First-principles data

* Zn2SeTe (space group P3m1), -0.5% biaxial strain in the (11-20) plane: PBE+D3 energy difference ΔE with respect to the unstrained lattice 0.587 meV atom⁻¹, average in-plane stress (tensile positive) -0.416 GPa
* Nb2W2S5TeSe2 (space group Pm), +2.25% shear strain between [010] and [100]: r2SCAN+D3(BJ) mean nearest-neighbor separation 2.470 Å, minimum distance from S to its nearest neighbors 2.407 Å, longest S bond length in the first coordination shell 2.448 Å
* 4H-Ge (space group P63/mmc), +2.25% biaxial strain in the (10-10) plane: GFN1-xTB (tight binding) (remark: without LO-TO splitting) maximum zone-center phonon frequency (no LO-TO splitting) 226 cm⁻¹; vs measured: unstrained Ge (diamond type, Fd-3m): highest zone-centre phonon 301 cm⁻¹ (Raman scattering)
* ordered SnPbS₁.₅Te₀.₅, two-dimensional (2D) nanosheet: SCAN (remark: doubtful) VBM depth below vacuum 3.07 eV
* VMo₃S₆Se₂ (space group Pm): GFN1-xTB (tight binding) (remark: doubtful: it relaxed to a cell whose proportions differ from the given one's by over 8%) K_0 48 GPa
* lanthanum yttrium sulfide (space group P3m1): MACE-MPA-0 (machine-learned potential) formation energy -2.05 eV per atom
* ordered Cd₀.₅Hg₀.₅Se (space group P4̄m2), -1% biaxial strain in the (001) plane: GGA-PBEsol energy difference ΔE with respect to the unstrained lattice 0.769 meV atom⁻¹, average in-plane stress (tensile positive) -0.413 GPa
* RbZnVF₆ (space group Imma): PBE+U average volume per atom 16.4 Å³ per atom
* MnRuPtPd (space group Pmmm): MACE-MPA-0 (machine-learned potential) (remark: not the ground state) formation energy -0.09 eV per atom
* CdGeS2 (space group I4/mcm): revTPSS N(E_F) 0.356 states/eV per atom
* GeSi9 (space group R3m): PET-OMat-S (machine-learned potential) formation energy 0.01 eV per atom
* Ba₂H₆CoO₆ (space group P2₁/c): r²SCAN net magnetization 0.20 μB per atom